Calculated properties

La2Si2O7 in the amorphous state, reaction Si-O + HF → Si-F + H-O of one molecule with one Si-O bond, one reaction site chosen for a low transition state: 1.61 Å bond, attacked Si 4-fold coordinated by O, leaving O linked to 1 Si and 2 La, making angles of 121° and 125° with the bond
functional: r2SCAN on r2SCAN+rVV10 geometries
remark: the same calculation in r2SCAN+rVV10 missed its lab check on reaction energies; a learned potential made the glass; other bonds change too; the search is unsure in glasses with a metal; the attacked bond doesn't fully break
ΔEr with respect to the isolated gas molecule and the empty glass host (exothermic if < 0): -0.49 eV

the reaction C2H4* → 2 CH2* on Al-terminated NiAl(100)
functional: r2SCAN+rVV10//rev-vdW-DF2
remark: not checked against measurements
ΔE_rxn (species adsorbed separately): -0.43 eV

*CH3N(CH3)CH2CH decomposition to *N(CH3)2 + *CH2CH over the Ni/Si-terminated (010) facet of NiSi (lattice constants b < a < c)
functional: rev-vdW-DF2
remark: not checked against measurements
ΔE_rxn (species adsorbed separately): -0.42 eV

the reaction CH2C(CH)CH2* → CH2CCH* + CH2* on Hf/N-terminated HfN(100)
functional: r2SCAN+rVV10//rev-vdW-DF2
remark: not checked against measurements
ΔE_rxn (species adsorbed separately): 0.79 eV

Si(111), with one H on each top Si atom, etch step (*Si)3SiBr + HCl(g) → (*Si)2SiBrCl + *SiH (HCl breaking the Si-Si back bond), 1.15 nm² cell
functional: r2SCAN+rVV10
remark: not checked against measurements; other bonds change too; the product probably lies well above its usual form
reaction energy ΔEr (product relative to isolated reactants): 1.34 eV

Ru(CH3C(CH)C(CH2)CH3)(CO)3(ad) → Ru(CO)3(ad) + CH3C(CH)C(CH2)CH3(ad) on RuAl(110) (Al/Ru termination)
functional: RPBE//rev-vdW-DF2
remark: this method puts whole depositions too far uphill
ΔE_rxn (species adsorbed separately): -0.14 eV

reaction Co(CH3C(O)CC(CH3)O)(acac)2* → Co(acac)2* + CH3C(O)CC(CH3)O* on Co/Si-terminated CoSi2(110), acac: acetylacetonate
functional: optB88-vdW//rev-vdW-DF2
remark: this method puts whole depositions too far uphill; the surface itself rearranges
ΔE_rxn (species adsorbed separately): -0.90 eV

decomposition of HCOOH* into HCOO* and H* over Ir(211) with MeCp preadsorbed at 1.6 × 10¹⁴ cm⁻², supercell area of 1.82 nm²
functional: r2SCAN+rVV10//rev-vdW-DF2
remark: not checked against measurements
ΔE_rxn (species adsorbed separately): -1.39 eV

amorphous InGaZnO4, reaction In-O + H2 → In-H + H-O of one molecule with one In-O bond, at one 2.09 Å bond picked for a low transition state, with the attacked In bonded to 5 O, and the leaving O to 1 Zn and 2 In at angles of 93° and 132° to the bond
functional: PBE0-D3(BJ) on r2SCAN+rVV10 geometries
remark: the same calculation in r2SCAN+rVV10 missed its lab check on reaction energies; a learned potential made the glass; other bonds change too; the search is unsure in glasses with a metal; reducing the cations instead may be far more favourable; includes a lasting rearrangement of the glass
ΔEr with respect to the isolated gas molecule and the empty glass host (exothermic if < 0): 0.04 eV

reaction H2* + F* → HF* + H* on Si-terminated ZrSi2(021) (axes c < a < b)
functional: rev-vdW-DF2
remark: not checked against measurements
ΔE_rxn (species adsorbed separately): 0.62 eV

Si0.5Ge0.5(100)-(2×1) with one Cl per dimer atom, etch step (*Ge)(*Si)GeCl2 + Cl(g) → (*Ge)GeCl3 + *Si• (Cl• breaking the Ge-Si back bond, from the Ge side; once the site has reacted with 1 Cl2), at a site where one Ge atom starts bonded to Cl at 2.18, Cl at 2.27, Si at 2.44, Ge at 2.53 Å, 1.22 nm² cell
functional: HSE06-D3(BJ)//r2SCAN+rVV10
remark: not checked against measurements; includes the strain of a crowded layer; one random arrangement of the alloy; the path was followed in a higher electronic state; without the halogen atom's spin-orbit coupling
ΔE from the separated reactants to the product: -2.17 eV

reaction Al(iPr-amd)I2* → Al(iPr-amd)I* + I* on Al/Cu-terminated θ-CuAl2(101), iPr-amd: N,N'-diisopropylacetamidinate
functional: rev-vdW-DF2
remark: this method puts whole depositions too far uphill
ΔE_rxn (species adsorbed separately): -0.44 eV

reaction Ru(C6H6)(chd)* → Ru(cyclo[CH2CHCHCHCHCH])(C6H6)* + H* on Ru(10-11), chd: 1,3-cyclohexadiene
functional: r2SCAN+rVV10//rev-vdW-DF2
remark: this method puts whole depositions too far uphill; an adsorbate's ring lies on the surface, and has nearly left its metal
ΔE_rxn (species adsorbed separately): -3.92 eV

CHCHCCHCCH* dissociation to CHCCHCCHC* + H* at the (100) surface of rhodium
functional: optB88-vdW//rev-vdW-DF2
remark: not checked against measurements
ΔE_rxn (species adsorbed separately): 0.13 eV

H-terminated Ge(111) (one H per surface Ge atom), etch step (*Ge)GeH(OH)2 → *GeH + Ge(OH)2(g) (Ge(OH)2 leaving), cell area 1.25 nm²
functional: HSE06-D3(BJ)//r2SCAN+rVV10
remark: r2SCAN+rVV10 missed its lab check on desorption
ΔE_rxn (to separated products): 1.03 eV
energy required to desorb the volatile reaction product: 0.35 eV

W(110) with a terrace Cl density of 5.3 per nm², etch step *WOCl2 + *Cl → WOCl3(g) (the W is an adatom, and takes Cl from the terrace), 1.13 nm² supercell
functional: r2SCAN+rVV10
remark: not checked against measurements
ΔE_rxn (to adsorbed products): 0.10 eV

the reaction Ni(CH2CHCH2)* + O* → Ni(CH2CHCH)* + OH* on Ni(111)
functional: rev-vdW-DF2
remark: this method puts whole depositions too far uphill
ΔE_rxn (species adsorbed separately): 0.14 eV

elementary step H2* → 2H* on Mo(321) in the presence of 2.4 acac* per nm², 1.67 nm² cell, acac: acetylacetonate
functional: RPBE//rev-vdW-DF2
remark: not checked against measurements; it may split as it lands
ΔE_rxn (species adsorbed separately): -1.12 eV

InP (110) surface, otherwise clean, reaction SH* → S* + H* (decomposition of an adsorbed fragment; the group's H moves to a surface P atom that is three or more bonds from its site, and its S atom bonds to a surface In atom that is two bonds from its site) at two bonded surface atoms (In-SH and P-H), 1.47 nm² supercell
functional: ωB97M-V//r2SCAN+rVV10
remark: not checked against measurements
ΔrE: 0.66 eV
ΔEr to the product at the lowest-energy site found: 0.52 eV

the reaction NiCl* → Ni* + Cl* on Ni-terminated δ-Ni2Si(100) (axes b < a < c) precovered with 15.3 Si per nm², 1.05 nm² cell
functional: RPBE//rev-vdW-DF2
remark: this method puts whole depositions too far uphill; a bond is so stretched that an adsorbate may be little more than its pieces
ΔE_rxn (species adsorbed separately): -0.35 eV

the reaction Ti(CH3CH(CH3)O)(NH3)* → Ti(CH3CH(CH3)OH)(NH2)* on N/Ti-terminated TiN(100)
functional: RPBE//rev-vdW-DF2
remark: this method puts whole depositions too far uphill
ΔE_rxn (species adsorbed separately): 0.72 eV

*Ni(CH3)Cl → *NiCl + *CH3 on the Al-terminated (10-11) facet of Ni2Al3
functional: r2SCAN+rVV10//rev-vdW-DF2
remark: this method puts whole depositions too far uphill
ΔE_rxn (species adsorbed separately): -0.28 eV

adsorbed CH2CH splitting into adsorbed CH2 and CH on the η2-CuAl(001) slab (Al/Cu-terminated, axes b < c < a)
functional: RPBE//rev-vdW-DF2
remark: not checked against measurements
ΔE_rxn (species adsorbed separately): 0.04 eV

surface decomposition of Mo(OH)Cl4* to MoOCl4* + H* on the Si termination of Mo5Si3(110)
functional: optB88-vdW//rev-vdW-DF2
remark: this method puts whole depositions too far uphill
ΔE_rxn (species adsorbed separately): -0.18 eV

hydroxylated rutile SnO2(110) with 4.7 terminal OH and 4.7 bridging OH per nm², reaction O-H* + O-SnCl3* → (O)2SnCl2* + HCl (later ligand exchange; following O-H* + SnCl4 → O-SnCl3* + HCl; the grafted Sn is bonded to one O and one OH of the surface), 1.29 nm² supercell
functional: ωB97M-V//r2SCAN+rVV10
remark: not checked against measurements; sensitive to the slab's thickness
ΔE_rxn (separated products): 1.31 eV
reaction energy with products still adsorbed: 0.83 eV
E_des (product): 0.47 eV

the reaction Ta(CH3O)2(NH2)* → Ta(CH3OH)(CH3O)(NH)* on N-terminated ε-TaN(10-11)
functional: optB88-vdW//rev-vdW-DF2
remark: this method puts whole depositions too far uphill
ΔE_rxn (species adsorbed separately): 0.79 eV

reaction cyclo[CH(SiI)CHCHCHCH]* → cyclo[CH(Si)CHCHCHCH]* + I* on Mo/Si-terminated tetragonal MoSi2(110)
functional: RPBE//rev-vdW-DF2
remark: not checked against measurements
ΔE_rxn (species adsorbed separately): -0.18 eV

the reaction Pt(CH3)* → Pt(CH2)* + H* on Pt(111)
functional: r2SCAN+rVV10//rev-vdW-DF2
remark: this method puts whole depositions too far uphill
ΔE_rxn (species adsorbed separately): -0.08 eV

ZrO2(-111) (monoclinic, fluorinated surface, 18.0 F/nm²), ligand transfer F* + AlCl(CH3)2 → Cl* + AlF(CH3)2, which hands Cl to a top Zr atom (originally bonded to 5 F and 3 O; already with 1 Cl in place of as many F), 1.33 nm² supercell
functional: HSE06-D3(BJ)//r2SCAN+rVV10
remark: not checked against measurements; the ligand ends on another atom; the starting surface has a lower form; the surface is metastable, as it has a lower form
ΔE_rxn (separated reactants → separated products): -0.03 eV
reaction energy of the product desorption step: 0.96 eV

surface reaction SiCl3F_ads → SiCl3_ads + F_ads on Ti5Si3(0001), Si/Ti termination
functional: r2SCAN+rVV10//rev-vdW-DF2
remark: not checked against measurements; run without spin, with rev-vdW-DF2's change with spin added; the program warned about an electronic state
ΔE_rxn (species adsorbed separately): -1.82 eV

reaction Zr(CH3)2* + H* → Zr(CH3)* + CH4* on Al-terminated D023-ZrAl3(110)
functional: optB88-vdW//rev-vdW-DF2
remark: this method puts whole depositions too far uphill
ΔE_rxn (species adsorbed separately): 0.31 eV

amorphous SiO2 (OH/Si = 1/6, modeled as Si36O75H6), reaction Si-O + HBr → Si-Br + H-O of one molecule with one Si-O bond, site-averaged over 3 representative bonds
functional: r2SCAN on r2SCAN+rVV10 geometries
remark: the same calculation in r2SCAN+rVV10 missed its lab check on reaction energies; the glass is a bond-switching model; at some sites the attacked bond doesn't fully break
ΔEr with respect to the isolated gas molecule and the empty glass host (exothermic if < 0): 1.55 eV